Formula & Case & Theory & Remark & Calculated mean energy of the lowest minority-spin Ge p level in the gap (above the valence band edge) [eV] & Calculated bottom of the lowest minority-spin Ge p level in the gap (above the valence band edge) [eV] & Calculated top of the lowest minority-spin Ge p level in the gap (above the valence band edge) [eV] & Filling of the lowest minority-spin Ge p level in the gap [%] & Share on Ge of the lowest minority-spin Ge p level in the gap [%] \\
\hline
cubic BN (F-43m) with Ge at 1.56% of the N positions and a dopant density of 1.3 × 10²¹ /cm³ & periodic array of neutral dopants, at the undoped r2SCAN lattice, site symmetry 3m, no spin-orbit coupling & HSE06 on r2SCAN geometries & not checked against measurements; another form is close in energy, and other methods may prefer it & 1.90 & 1.67 & 2.15 & 100 & 35 \\